Formula	Case	Theory	Remark	Result
otherwise clean Si(001)-2×1, strained by +3.0% in its plane	reaction Cl* + H* → HCl(g) (recombinative desorption) at neighbouring atoms of two dimers in one row (Si-Cl and Si-H), 2.51 nm² cell	transition-state theory on r2SCAN+rVV10	this method missed its lab check on barriers; a bare dimer is flat rather than buckled in some state; a lower path may exist; on this stretched face a flat dimer may be lower; the products lie above the transition state; the saddle may be that of another motion	log10 of the rate constant of crossing the barrier in s⁻¹ (400 °C) -5.5; log10 of the rate constant of crossing the barrier in s⁻¹ (600 °C) -1.0; log10 of the rate constant of crossing the barrier in s⁻¹ (800 °C) 1.8; log10 of the rate constant of crossing the barrier in s⁻¹ (1000 °C) 3.7
α-cristobalite SiO2(101) with 4.9 single Si-OH groups per nm²	reaction O-Si(SiCl3)Cl2* + H2O + H2O → O-Si(SiCl3)Cl(OH)* + HCl + H2O (co-reactant's ligand exchange; following O-H* + Si2Cl6 → O-Si(SiCl3)Cl2* + HCl; the grafted Si is bonded to one O of the surface; SiCl3 = trichlorosilyl), surface supercell of 1.63 nm²	transition-state theory on HSE06-D3(BJ)//r2SCAN+rVV10	r2SCAN+rVV10 missed its lab check on barriers; the products lie above the transition state	log10 of the rate constant of crossing the barrier in s⁻¹ (from the adsorbed state, 100 °C) 2.6; log10 of the rate constant of crossing the barrier in s⁻¹ (from the adsorbed state, 200 °C) 4.3; log10 of the rate constant of crossing the barrier in s⁻¹ (from the adsorbed state, 300 °C) 5.4; log10 of the rate constant of crossing the barrier in s⁻¹ (from the adsorbed state, 400 °C) 6.2
otherwise hydrogen-covered silicon (001)-(2×1) surface	reaction SiHCl3(g) → SiHCl2* + Cl* (dissociative adsorption; SiHCl2 goes to the Ge atom and Cl to the Si atom) at neighbouring atoms of two dimers in one row (bare Si and bare Ge), surface supercell of 2.36 nm²	transition-state theory on r2SCAN+rVV10	this method missed its lab check on barriers	log10 of the rate constant of crossing the barrier in s⁻¹ (from the adsorbed state, 800 °C) 10.8; log10 of the rate constant of crossing the barrier in s⁻¹ (from the adsorbed state, 1000 °C) 11.0